First-principles data

amorphous HfO2 with 6.7 F per nm², reaction MoCl5 → MoCl4* + Cl*, 1.19 nm² cell; ωB97M-V//r2SCAN+rVV10 (remark: not checked against measurements; one patch of a glass that a learned potential made; the slab has a lower form); ΔEr for forming the adsorbed products from the non-interacting reactants, with the surface annealed -2.51 eV